Calculated properties

Compound & Case & Theory & Remark & Solute segregation energy, referenced to a substitutional site in bulk CuAl2 (negative values favour segregation) [eV] \\
\hline
Mg substituting for Cu at the (211) twin boundary in θ-CuAl2 & substituting for Cu 0.7 Å from the boundary plane, one solute atom per 0.74 nm² & DFT-r2SCAN & not checked against measurements; a lower, rearranged form isn't counted & -0.71 \\